{"compound": "the Σ3 (55-7)/(-1-13)[1-10] asymmetric tilt grain boundary in fcc Ag", "method": "PBEsol + Landauer transport", "remark": "the same calculation in r2SCAN missed its lab check; may depend on the cell's size", "area-normalized resistance [fΩ m²]": 0.110, "⟨R⟩ for electrons impinging from the (55-7) grain [%]": 8.27, "⟨R⟩ for electrons impinging from the (-1-13) grain [%]": 9.10, "Landauer conductance per unit area [×10¹⁵ S/m²]": 0.7895}
{"compound": "Σ59 (553)[1-10] symmetric tilt grain boundary in rock-salt TiN", "method": "LAK + Landauer transport", "remark": "the same calculation in r2SCAN missed its lab check on pure metals' clean boundaries", "area-normalized resistance [fΩ m²]": 1.14, "average electron reflection coefficient [%]": 59.9, "Landauer conductance per unit area [×10¹⁵ S/m²]": 0.5252}
{"compound": "TaN (41-51) twin boundary (WC type)", "method": "r2SCAN + Landauer transport", "remark": "this method missed its lab check on pure metals' clean boundaries; a lower structure may exist; sensitive to the cell, as the crystal has few channels", "area-normalized resistance [fΩ m²]": 136, "average electron reflection coefficient [%]": 82.5, "Landauer conductance per unit area [×10¹⁵ S/m²]": 0.006042}
{"compound": "N-terminated rock-salt TaN(111) / Al-terminated θ-CuAl2(110) junction", "system": "lower crystal first, 7:3 ratio of surface cells, max. strain 1.6%, 17° between close-packed directions of adjacent crystals", "method": "LAK + Landauer transport", "remark": "the same calculation in r2SCAN missed its lab check on sharp joins of pure metals; an idealized interface; a layer is distorted or partly rebuilt", "area-normalized resistance [fΩ m²]": 7.04, "Landauer conductance per unit area [×10¹⁵ S/m²]": 0.1264}